## the CsCl-type RuAl(110) / about 10 Å of melt-quenched Ta2N / CsCl-type RuAl(110) junction, the lowest in energy of 3 small samples, listed from the bottom up, close-packed rows parallel
DFT (r2SCAN) results
remark: a learned potential made the glass; the film has at least partly crystallized
mean Bader partial charge of Ta in the interlayer: 1.00 e
mean Bader partial charge of N in the interlayer: -1.77 e

## Mo/TaN/Mo via interface, bcc (110) on both sides, with ≈5 Å of melt-quenched TaN, the lowest in energy of 3 small samples, listed from the bottom up, close-packed rows parallel
DFT (r2SCAN) results
remark: a learned potential made the glass; the film has reacted with the leads
mean Bader partial charge of Ta in the interlayer: 1.40 e
mean Bader partial charge of N in the interlayer: -1.66 e

## the fcc Ir(111) / about 20 Å of melt-quenched TaN / fcc Ir(111) junction, the lowest in energy of 3 small samples, listed from the bottom up, close-packed rows parallel, the two leads aligned
DFT (r2SCAN) results
remark: a learned potential made the glass
mean Bader partial charge of Ta in the interlayer: 1.82 e
mean Bader partial charge of N in the interlayer: -1.67 e

## about 10 Å of melt-quenched Ta₂N sandwiched between fcc Cu(111) contacts, the lowest in energy of 3 small samples, listed from the bottom up, close-packed rows parallel, the two leads twinned
DFT (r2SCAN) results
remark: a learned potential made the glass
mean Bader partial charge of Ta in the interlayer: 1.01 e
mean Bader partial charge of N in the interlayer: -1.74 e

## the B20 CoSi(001) / about 10 Å of melt-quenched TaN / B20 CoSi(001) junction, the lowest in energy of 3 small samples, listed from the bottom up, close-packed rows parallel
DFT (r2SCAN) results
remark: a learned potential made the glass
mean Bader partial charge of Ta in the interlayer: 1.85 e
mean Bader partial charge of N in the interlayer: -1.68 e